low-density a-InGaZnO4 model with ρ = 5.24 g·cm⁻³, In atom (bonded to 5 O; to 4 O without the defect; 3.32 Å from the defect) at interstitial H (charge -1; as H on metal; nearest metals Zn at 1.6 Å, In at 2.0 Å, Ga at 2.9 Å, Ga at 3.1 Å and In at 3.3 Å) | HSE06 on r²SCAN geometries (remark: such values missed their lab check, which had only other elements; a learned potential made the glass; usually not the lowest form at this charge) | ¹¹⁵In C_Q 404 MHz
amorphous In-Ga-O with In:Ga = 3:1, In atom (bonded to 5 O at 2.09 to 2.32 Å), pristine structure from quench run 4 | LAK on r²SCAN geometries (remark: such values missed their lab check, which had only other elements; a learned potential made the glass) | ¹¹⁵In C_Q -131 MHz
In-Ga-Zn oxide (amorphous, 10:1:1 metal atomic ratio), In atom (with a share of the trapped electrons; neighbours O at 2.16, 2.17, 2.35 and 2.48 Å; nearest metal Zn at 2.57 Å; 2.58 Å from the defect) at interstitial H (charge -1; as a hydroxyl; nearest metals In at 2.6 Å, Ga at 2.6 Å, Ga at 2.8 Å, In at 2.8 Å and In at 3.1 Å) | HSE06 on r²SCAN geometries (remark: such values missed their lab check, which had only other elements; a learned potential made the glass; it may ionize in a larger cell; metals trap two of the electrons, and in HSE06 such forms are almost never as stable as charge +1; includes a lasting rearrangement of the glass) | ¹¹⁵In C_Q -406 MHz | quadrupolar asymmetry parameter ηQ 0.30
In-Ga-Zn oxide (amorphous, 2:1:1 metal atomic ratio), In atom (bonded to 6 O; 3.72 Å from the defect) at an O vacancy holding one H (charge -1; as H on metal; the missing O was bonded to 2 In and 1 Ga; nearest metals Ga at 1.5 Å, In at 1.7 Å, In at 2.3 Å, Ga at 3.8 Å and In at 3.9 Å) | DFT-r2SCAN (remark: such values missed their lab check, which had only other elements; a learned potential made the glass; metals trap two of the electrons, and in HSE06 such forms are almost never as stable as charge +1) | ¹¹⁵In C_Q 234 MHz | quadrupolar asymmetry parameter ηQ 0.31
amorphous In-Ga-Zn oxide (In:Ga:Zn = 4:2:3), In atom (bonded to 5 O and 1 H; to 6 O without the defect; 2.01 Å from the defect) at interstitial H (charge -1; as H on metal; nearest metals In at 2.0 Å, In at 2.0 Å, In at 2.3 Å, Zn at 3.0 Å and Zn at 3.0 Å) | LAK on r²SCAN geometries (remark: such values missed their lab check, which had only other elements; a learned potential made the glass; usually not the lowest form at this charge; includes a lasting rearrangement of the glass; the sign means little, as η is near 1) | ¹¹⁵In C_Q 219 MHz
In-Ga-Zn oxide (amorphous, 3:1:1 metal atomic ratio), In atom (bonded to 4 O and 1 H; to 5 O without the defect; 1.97 Å from the defect) at an O vacancy holding one H (charge +1; as H on metal; the missing O was bonded to 2 In and 2 Zn; nearest metals Zn at 1.8 Å, In at 2.2 Å, Zn at 2.6 Å, In at 3.1 Å and Ga at 3.1 Å) | LAK on r²SCAN geometries (remark: such values missed their lab check, which had only other elements; a learned potential made the glass) | ¹¹⁵In C_Q 371 MHz
In-Ga-Zn oxide (amorphous, 2:1:2 metal atomic ratio), In atom (neighbours O at 2.10, 2.18, 2.26 and 2.28 Å; H at 1.73 Å; nearest metal Zn at 3.05 Å; 1.73 Å from the defect) at an O vacancy holding two H (charge 0; as two H on metals; the missing O was bonded to 1 In, 1 Ga and 2 Zn; nearest metals Zn at 2.0 Å, Zn at 2.0 Å, Ga at 2.5 Å, In at 2.8 Å and Zn at 3.1 Å) | DFT-r2SCAN (remark: such values missed their lab check, which had only other elements; a learned potential made the glass; includes a lasting rearrangement of the glass) | ¹¹⁵In C_Q -471 MHz | quadrupolar asymmetry parameter ηQ 0.50
amorphous In-Ga-Zn oxide (In:Ga:Zn = 5:1:3), In atom (bonded to 5 O and 1 H; to 5 O without the defect; 1.89 Å from the defect) at an O vacancy holding two H (charge 0; as two H on metals; the missing O was bonded to 3 In and 1 Zn; nearest metals In at 2.0 Å, In at 2.5 Å, Zn at 2.5 Å, In at 2.7 Å and In at 2.8 Å) | DFT-r2SCAN (remark: such values missed their lab check, which had only other elements; a learned potential made the glass; includes a lasting rearrangement of the glass) | ¹¹⁵In C_Q 189 MHz | quadrupolar asymmetry parameter ηQ 0.38
amorphous In2O3, In atom (bonded to 5 O and 1 H; to 4 O without the defect; 2.04 Å from the defect) at interstitial H (charge -1; as H on metal; nearest metals In at 1.9 Å, In at 2.0 Å, In at 2.9 Å, In at 3.1 Å and In at 3.1 Å) | DFT-r2SCAN (remark: such values missed their lab check, which had only other elements; a learned potential made the glass; usually not the lowest form at this charge) | ¹¹⁵In C_Q -273 MHz | quadrupolar asymmetry parameter ηQ 0.67
amorphous In-Zn-O with In:Zn = 2:1, In atom (bonded to 5 O; 3.87 Å from the defect) at an O vacancy holding one H (charge -1; as H on metal; the missing O was bonded to 3 In and 1 Zn; nearest metals In at 1.8 Å, In at 2.0 Å, Zn at 2.1 Å, In at 3.2 Å and In at 3.4 Å) | DFT-r2SCAN (remark: such values missed their lab check, which had only other elements; a learned potential made the glass; it may ionize in a larger cell; metals trap two of the electrons, and in HSE06 such forms are almost never as stable as charge +1; includes a lasting rearrangement of the glass) | ¹¹⁵In C_Q 234 MHz | quadrupolar asymmetry parameter ηQ 0.54
amorphous In-Ga-O with In:Ga = 1:1, In atom (bonded to 5 O; 2.69 Å from the defect) at interstitial H (charge -1; as a hydroxyl; nearest metals Ga at 2.4 Å, Ga at 2.5 Å, In at 2.7 Å, In at 2.7 Å and Ga at 2.7 Å) | LAK on r²SCAN geometries (remark: such values missed their lab check, which had only other elements; a learned potential made the glass; metals trap two of the electrons, and in HSE06 such forms are almost never as stable as charge +1; includes a lasting rearrangement of the glass) | ¹¹⁵In C_Q 244 MHz
In-Ga-Zn oxide (amorphous, 5:1:6 metal atomic ratio), In atom (bonded to 5 O and 1 H; to 5 O without the defect; 2.36 Å from the defect) at an O vacancy holding two H (charge 0; as two H on metals; the missing O was bonded to 3 In; nearest metals In at 2.0 Å, In at 2.4 Å, In at 2.5 Å, In at 2.6 Å and In at 3.1 Å) | HSE06 on r²SCAN geometries (remark: such values missed their lab check, which had only other elements; a learned potential made the glass; includes a lasting rearrangement of the glass) | ¹¹⁵In C_Q -274 MHz